Simulation summary

Within DFT-PBEsol, ZnAl6SiN8 (P-42m) is found to have a second-order elastic constant C33 of 270.1 GPa, a second-order elastic constant C44 of 167.3 GPa, a Hill-averaged Poisson ratio of 0.259, a longitudinal acoustic velocity (polycrystalline average) of 9.855 km s⁻¹, a S-wave velocity of the polycrystalline material of 5.618 km s⁻¹ and a Debye temperature derived from elastic moduli of 850.3 K.